When MgIn2S4 [R-3m] is calculated with DFT-HSE06, the calculated bandgap is 1.97 eV. When monoclinic Rb3KO2 [C2/m, no. 12] is calculated with DFT-HSE06, the calculated bandgap is 2.76 eV.